Simulation summary

Formula; Symmetry; Case; Functional; Remark; Result
Zr(CH3NCH2)(N(CH3)2) adsorbed on Al-terminated D023-ZrAl3(110); -; -; optB88-vdW//rev-vdW-DF2; the same calculation in rev-vdW-DF2 missed its lab check; formation energy (against Zr(s), CH4(g), NH3(g) and H2(g)) 1.28 eV
a-In-Zn-O (cation ratio In:Zn = 5:1); -; "H atom (neighbours In at 1.91 Å (which has 4 O), In at 1.96 Å (5 O); nearest O at 2.62 and 2.71 Å) at an O vacancy holding one H (charge 0; as H on metal; the missing O was bonded to 4 In; nearest metals In at 1.8 Å, In at 2.4 Å, In at 2.7 Å, In at 2.7 Å and Zn at 3.4 Å)"; LAK on r²SCAN geometries; "a learned potential made the glass; it may ionize in a larger cell; this form is never the stable one in HSE06"; net s spin on the atom (in its PAW sphere) 0.016 electrons
wurtzite AlN; P63mc; C on N's site next to Hf on Al's site, charge -1, spin 1/2, about Cs symmetry, nucleus: Al with 4 N at 1.85 to 1.91 Å, 5.29 Å from the atom with the most spin; hybrid DFT (HSE06); -; "quadrupole coupling eQVzz/h of ²⁷Al 2.43 MHz; field-gradient asymmetry η 0.84; net spin on the atom (in its Voronoi cell) 0.012 electrons; net s spin on the atom (in its PAW sphere) 0.003 electrons; net p spin on the atom (in its PAW sphere) 0.003 electrons; net d spin on the atom (in its PAW sphere) 0.001 electrons"
amorphous 1:1:2 indium-gallium-zinc oxide; -; "Zn atom (with a share of the trapped electrons; neighbours O at 1.97 and 2.09 Å; nearest metal Ga at 2.42 Å; 1.5 Å from the defect) at an O vacancy with one H 3.4 Å away (charge -1; as H on metal; the missing O was bonded to 1 Ga and 3 Zn; the metals nearest to the vacant site are Zn at 1.5 Å, Ga at 1.6 Å, Zn at 2.8 Å, Zn at 3.3 Å and Zn at 3.4 Å)"; LAK ΔSCF on r²SCAN geometries; "not checked against measurements; a learned potential made the glass; metals trap two of the electrons, and in HSE06 such forms are almost never as stable as charge +1; without the cell's charged background, about 0.2 eV higher per unit of positive charge"; core-level Zn 2p binding-energy shift (relative to its element's mean in the defect-free film) 0.61 eV
cubic tantalum carbide; Fm-3m, no. 225; In dissolved, element-rich limits at μi = μi(pure element) or where a vacancy formation energy reaches zero, other compounds neglected; RPBE on r²SCAN geometries; the same calculation in r2SCAN missed its lab check; "equilibrium activation energy of diffusion by C vacancies, from its most stable site (Ta-rich) 6.38 eV; equilibrium activation energy of diffusion by C vacancies, from its most stable site (C-rich) 7.63 eV"
elementary step c-(CH(O)CHCHCHCHCH)* → C6H6* + O* over Rh(100); -; -; rev-vdW-DF2; this method missed its lab check; activation barrier from the adsorbed reactant 0.36 eV
hydrogen transfer from adsorbed CH2CCHC to the Si-terminated HfSi(210) surface (b < c < a setting) to form adsorbed CHCCHC; -; -; harmonic transition-state theory on RPBE//rev-vdW-DF2; -; "log10 of the forward rate constant in s⁻¹ (200 °C) -1.2; log10 of the forward rate constant in s⁻¹ (300 °C) 1.3; log10 of the forward rate constant in s⁻¹ (400 °C) 3.1; log10 of the backward rate constant in s⁻¹ (300 °C, per site at unit coverages) 6.8"
the reaction SiCl4* → SiCl3* + Cl* on Si-terminated tetragonal MoSi2(112) precovered with 8.1 Cl per nm²; -; 1.24 nm² cell; r²SCAN+rVV10//rev-vdW-DF2; "the same calculation in rev-vdW-DF2 missed its lab check on clean surfaces' barriers; the surface itself rearranges; the layer has a lower arrangement that the search missed; the saddle has no imaginary mode on a rigid slab; the layer rearranges into a higher form than its reference, and a lower one may exist; may include a further rebuilding of the surface; the saddle is mainly another motion than the bond's breaking"; activation barrier from the adsorbed reactant 2.74 eV
α-cristobalite SiO2(101) with 4.9 single silanols per nm²; -; "reaction O-H* + [Cu(iPr-amd)]2 → O-Cu2(iPr-amd)* + HiPr-amd (first ligand exchange; iPr-amd = N,N'-diisopropylacetamidinato), 1.63 nm² cell"; HSE06-D3(BJ)//r²SCAN+rVV10 with a ωB97M-V cluster correction; not checked against measurements; reaction energy (from the separated reactants to the separated products) -0.15 eV
GaSb(110) surface without adsorbates; -; "reaction NH2N(CH3)2(g) → NH2* + N(CH3)2* (dissociative adsorption; NH2 goes to the Sb atom and N(CH3)2 to the Ga atom) at two bonded surface atoms (bare Ga and bare Sb), 1.58 nm² surface cell"; RPBE//r²SCAN+rVV10; "r2SCAN+rVV10 missed its lab check on barriers; its electronic state is in doubt"; "activation barrier (from the adsorbed state) 1.60 eV; transition-state energy (relative to the separated reactants) 1.15 eV; reverse barrier 1.48 eV"
the aqueous cleavage of the Zn-O bond of Zn(OH)(H2O)2-OSn(OH)3 (a cluster model of an oxide of In, Ga, Zn or Sn, such as IGZO or ITO) by HF2⁻; -; 3 further explicit waters, etchant at 1 mol/L, a path on which the metal first binds the new group; ωB97M-V/C-PCM//B3LYP-D4; "this method missed its lab check; includes the metal's uptake of water; the metal may hold too few waters; forms with a further bridge, which can be much lower, were left out"; Gibbs energy of the reactant complex relative to the separated reactants (25 °C) -119.8 kJ/mol
nonpolar orthorhombic Pbcn polymorph of HfO2 at cation fractions of 3.12% Sr and 3.12% Mo; -; stress-free, Hf30SrMoO64 SQS supercell, one configuration; DFT (PBEsol); not checked against measurements; "shortest edge of the pseudocubic cell 4.928 Å; middle edge of the pseudocubic cell 5.196 Å; longest edge of the pseudocubic cell 5.693 Å"
pristine (-111) facet of m-HfO2; -; "Co atom (in C12H10Co2O6; bonded to 5 C and Co, and to O of the surface) of reacted dicobalt hexacarbonyl tert-butylacetylene (rearranged), θ = 0.76 nm⁻²"; HSE06 ΔSCF on r²SCAN+rVV10 geometries; "not checked against measurements; other products may be lower; less sure, as electrons probably drifted into a level that the hole pulls down; less sure for a transition metal in a compound"; core-level Co 2p3/2 binding-energy shift (relative to Co bonded to 5 C and Co in gaseous CCTBA) 0.28 eV
the reaction Co(iPr-amd)2* → Co(iPr-amd)* + iPr-amd* on Si-terminated CoSi2(111) precovered with 4.0 I per nm²; -; 1.49 nm² cell, iPr-amd: N,N'-diisopropylacetamidinate; harmonic transition-state theory on r²SCAN+rVV10//rev-vdW-DF2; "the same calculation in rev-vdW-DF2 missed its lab check on clean surfaces' barriers; a lower path may have been missed; may be too fast, as any rise to the separated fragments isn't counted; may be bound too weakly, as this method favours another spin"; "log10 of the forward rate constant in s⁻¹ (200 °C) -0.2; log10 of the forward rate constant in s⁻¹ (300 °C) 1.7; log10 of the forward rate constant in s⁻¹ (400 °C) 3.0"
free-standing La2O3 (0001) thin film of 4 cation layers (hexagonal, P-3m1); -; hkl for a 3.9 × 3.9 × 6.1 Å cell, ε_biax = -2%, bare; r²SCAN on r²SCAN+rVV10 geometries; not checked against measurements; "surface energy (mean of both faces, relative to the equally strained crystal) 0.70 J/m2; energy relative to the bulk hexagonal (P-3m1) phase without strain 310.5 meV per cation; energy of the equally strained crystal that it was cut from relative to the bulk hexagonal (P-3m1) phase without strain 28.6 meV per cation; magnitude of the difference between its faces' vacuum levels 0.00 eV"
bare Ru(0001); -; one impact of a neutral 50 eV Ar atom, incident along the normal, aimed at a point 0.1 Å from the middle of the widest gap between the top atoms, on a line that passes 1.46 Å from Ru at the top and 1.58 Å from Ru at the top, slab at 0 K, depths below the host's highest atom, negative above it; r²SCAN molecular dynamics; one trajectory, not a mean; "depth of the projectile (at 0.8 fs) -3.87 Å; depth of the projectile (at 5 fs) -3.22 Å; depth of the projectile (at 9.2 fs) -2.57 Å; depth of the projectile (at 13.4 fs) -1.92 Å; depth of the projectile (at 17.8 fs) -1.27 Å; depth of the projectile (at 22.6 fs) -0.64 Å"